Calculated properties

compound, symmetry, functional, remark, ΔHf [eV atom⁻¹], measured
KBaB₅O₉, "P2₁/c, #14", rVV10, -, -2.67, -
Cs2ZnGe3Te8, P212121, AM05, -, -0.39, -
rutile CrO₂, "P4₂/mnm, #136", LDA, -, -2.20, formation enthalpy -143 kcal/mol
Pb₂NbO₂(SeO₃)₂Cl, "P2₁, #4", PBE+D3, D3 may have made this false, -1.48, -
orthorhombic Ni₂Si, -, r2SCAN, -, -0.53, "formation enthalpy -33.6 kcal/mol (δ, orthorhombic)"
A15 Ti₃Ir, -, r2SCAN+rVV10, -, -0.61, -
Tl3TaS4, I-43m, vdW-DF2, -, -0.90, -
spinel Sn₃N₄, -, AM05, -, 0.15, -